First-principles data

At the r²SCAN+rVV10 level, interstitial oxygen near the interface between amorphous HfO2 and monolayer WS2 (0.1 Å into the monolayer WS2 from interface 1, bonded to 1 S at charge 0, bonded to 1 H + 1 Hf at charge -2) (remark: one site in one model; the defect moves or rebonds away from this site; the same calculation in HSE06 missed its lab check) shows a Fermi level at the 0/-2 charge-state crossover, relative to the monolayer WS2 VBM of 0.79 eV.